{"compound": "alpha-cristobalite SiO₂ (101) surface carrying 4.9 × 10¹⁴ single silanols/cm²", "system": "band of the Si-O stretch of O bonded to Hf and Si (mixed with the Hf-O stretch of O bonded to Hf and Si; motion of the slab's own bonds; one mode per cell) at the reacting site after the step O-HfCl3* + H2S → O-HfCl2(SH)* + HCl (earlier: HfCl4 binds at O-H and loses Cl as HCl), 1.6 nm² surface cell", "method": "r2SCAN+rVV10", "remark": "not checked against measurements; the product may have lower forms", "infrared intensity (per cell, field normal to the surface) [km/mol]": 300}
{"compound": "clean (2 × 1) Si(001) surface", "system": "band of the symmetric Si-H stretch of SiH2 bonded to C and Ge (one mode per cell) at the reacting site after the step SiH3CH3(g) → SiH2CH3* + H* (at neighbouring atoms of two dimers in one row (bare Si and bare Ge)), 2.4 nm² surface cell", "method": "rev-vdW-DF2", "remark": "not checked against measurements; the product may have lower forms", "infrared intensity (per cell, field normal to the surface) [km/mol]": 28}